Calculated properties

1. Cr2O9Sc4 in P-3c1, no. 165, temperature: 300: Boltzmann equation in r²SCAN (remark: without scattering by spins) mean lattice thermal conductivity at 300 K by the Boltzmann equation in r2SCAN 13.64 W/(m K), lattice thermal conductivity in r2SCAN at 300 K in the worst direction 13.46 W/(m K), ratio of the lattice thermal conductivity in r2SCAN at 300 K in the best direction to that in the worst 1.04
2. P3Sb2Te9 in P21/c, no. 14: r²SCAN+rVV10 density 5.44 g/cm³, energy above competing phases 99 meV/atom, cohesive energy 2.72 eV/atom
3. K2P2S6Sn in P-3, no. 147: HSE06 hybrid DFT complexity factor of the electrons in HSE06 1.1, electron mass in HSE06, in the lightest direction 0.26 mₑ, electron mass in HSE06, in the heaviest direction 0.78 mₑ, least vertical distance from the electrons' band to the next, near its edge, in HSE06 1.82 eV, assured complexity factor of the electrons in HSE06 1.1, assured density-of-states mass of the electrons in HSE06 0.36 mₑ
4. BaF6Mg2 in P4/mmm, no. 123: r2SCAN meta-GGA lattice thermal conductivity in its best direction at 300 K by the Boltzmann equation in r2SCAN 4.52 W/(m K)
5. Cu2Ga7Ru in P4/mnc, no. 128: r2SCAN meta-GGA width of the hyperbolic range of photon energy 0.00 eV, chroma C* 3, lightness L* 81, redness a* -2, yellowness b* -2, least plasma energy over polarisations 2.70 eV
6. O6PbTi2 in P-31m, no. 162: r2SCAN meta-GGA volume 11.4 Å³/atom
7. BiSc2Se in R-3m, no. 166: r2SCAN meta-GGA width of the hyperbolic range of photon energy 0.09 eV, chroma C* 3, lightness L* 69, redness a* -1, yellowness b* -3, least plasma energy over polarisations 2.89 eV
8. Mo2RuSe4 in P-1, no. 2: r²SCAN+rVV10 energy of formation -0.66 eV/atom
9. Mg4TeSe2S in P-4m2: r2SCAN meta-GGA electronic permittivity by r2SCAN 4.38
10. Ge2LiPdY in I-4m2, no. 119, (1 1 2) facet: r2SCAN meta-GGA surface energy 1.13 J/m2
11. LuYGa6 in P63/mmc: r²SCAN, for the best-conducting or the mean polarisation (remark: above a zero of ε1 at 0.95 eV that is too damped to count) energy of the lowest plasmon for the best-conducting or the mean polarisation 14.33 eV
12. NiSr2 in C2/m, no. 12: r2SCAN meta-GGA volume 37.6 Å³/atom
13. OSnZr3 in Cmcm, no. 63: r2SCAN meta-GGA calculated band gap 0.00 eV
14. CrO6TbTe in P-31c, no. 163: r²SCAN+U (remark: 4f moments left out) net moment 0.00 μB/atom
15. Al2N2O3SiSr in P212121, no. 19: r²SCANh calculated least direct gap 5.24 eV, density 3.65 g/cm³, energy above competing phases 3 meV/atom; vs measured: density 3.701 g/cm³ (orthorhombic, calculated from lattice parameters)
16. Ir2SnY2 in C2/c, no. 15: r2SCAN meta-GGA net moment 0.00 μB/atom
17. CsF3MoO2 in Imma, no. 74, (0 1 1) facet: r2SCAN meta-GGA surface energy 0.12 J/m2
18. MoO12Te3Y2 in Pnma, no. 62: r²SCAN+rVV10 shear modulus 43 GPa, Young's modulus 107 GPa
19. zinc-blende BiGa: r²SCAN+rVV10 bulk modulus 45 GPa
20. Sb2Sc3Se in P-3m1, no. 164: r2SCAN meta-GGA density 5.34 g/cm³, energy above competing phases 25 meV/atom, cohesive energy 4.63 eV/atom, states at Fermi level 0.33 per eV per atom
21. As2Sc5 in C2/c, no. 15, (1 1 1) facet: r2SCAN meta-GGA surface energy 1.27 J/m2
22. Ca4O6Pd in R-3c, no. 167, temperature: 300: Boltzmann equation in the hybrid HSE06 mean lattice thermal conductivity at 300 K by the Boltzmann equation in HSE06 3.79 W/(m K), lattice thermal conductivity in its worst direction at 300 K by the Boltzmann equation in HSE06 3.17 W/(m K), ratio of the best direction's lattice thermal conductivity to the worst's at 300 K by the Boltzmann equation in HSE06 1.58, mean width of the phonons, as a share of their frequency, at 300 K by the Boltzmann equation in HSE06 2.23 %, share of the lattice thermal conductivity that is tunnelling between modes at 300 K by the Boltzmann equation in HSE06 15.48 %
23. CdTe3Zn2 in Imm2, no. 44: r²SCAN+rVV10 density 5.75 g/cm³, energy above competing phases 6 meV/atom, cohesive energy 2.56 eV/atom
24. Ca2InN in Cmcm, no. 63: DFT (PBEsol) bulk modulus 48 GPa